Simulation summary

1. Zr2AlIn in Pmmm: r2SCAN meta-GGA density ρ 6.530 g/cc, mean distance to the closest neighbouring atom 3.033 Å, unit cell dimension a 3.094 Å, lattice parameter b 4.315 Å, unit-cell edge length c 6.177 Å, average of the 12 shortest interatomic distances from the Al site 3.063 Å